## (101)-oriented Hf5 Zn4 surface in I4/mmm
DFT (r2SCAN) results
surface energy: 2.10 J/m2

## (110)-oriented Cd1 Ge2 Tb2 surface in P4/mbm
DFT (r2SCAN) results
surface energy: 1.24 J/m2